FeCo4Pt6Rh in Pmm2 by SevenNet-l3i5 (machine-learned potential) (remark: without LO-TO splitting) => highest Γ-point phonon frequency 260 cm⁻¹
LaAg4In in Cmmm by PET-OMat-S (machine-learned potential) (remark: without LO-TO splitting) => highest Γ-point phonon frequency 185 cm⁻¹
SrMn2Te3 in P-3m1 by PET-OMat-S (machine-learned potential) (remark: not the ground state; without LO-TO splitting) => highest Γ-point phonon frequency 155 cm⁻¹
CrPd2PtNi4 in P4/mmm by PBEsol (remark: not the ground state; without LO-TO splitting) => highest Γ-point phonon frequency 266 cm⁻¹
Sr3Sb2O4Te2 in R-3m by MACE-MPA-0+D3(BJ) (machine-learned potential) (remark: without LO-TO splitting) => highest Γ-point phonon frequency 408 cm⁻¹
SrB6 in Pm-3m by AM05 (remark: without LO-TO splitting) => highest Γ-point phonon frequency 1250 cm⁻¹
CsSr2BiO5 in Immm by SevenNet-l3i5 (machine-learned potential) (remark: without LO-TO splitting) => highest Γ-point phonon frequency 548 cm⁻¹
Pb4CuSe2Te3 in I4mm by PET-OMat-S (machine-learned potential) (remark: without LO-TO splitting) => highest Γ-point phonon frequency 145 cm⁻¹
Hf4C3N in Cmmm by MACE-MPA-0 (machine-learned potential) (remark: without LO-TO splitting) => highest Γ-point phonon frequency 677 cm⁻¹
AlB2-type HfB2 in P6/mmm, +2% uniaxial strain along [0001] by r2SCAN (remark: without LO-TO splitting) => highest Γ-point phonon frequency 827 cm⁻¹
C20H8Cl4N2 in P2_1/c by r2SCAN+D3(BJ) (remark: without LO-TO splitting) => highest Γ-point phonon frequency 3222 cm⁻¹
BaZrTiO5 in C2/c by MACE-MPA-0 (machine-learned potential) (remark: without LO-TO splitting) => highest Γ-point phonon frequency 808 cm⁻¹
SrSnSb2O8 in C2/m by SevenNet-l3i5 (machine-learned potential) (remark: without LO-TO splitting) => highest Γ-point phonon frequency 778 cm⁻¹
Co2AuSn in P4/mmm, -1% (100) biaxial strain by PET-OMat-S (machine-learned potential) (remark: without LO-TO splitting) => highest Γ-point phonon frequency 229 cm⁻¹
AlPO2Se2 in P1 by PBEsol (remark: without LO-TO splitting) => highest Γ-point phonon frequency 1003 cm⁻¹
Y6In2O in Fm-3m by PBEsol (remark: without LO-TO splitting) => highest Γ-point phonon frequency 362 cm⁻¹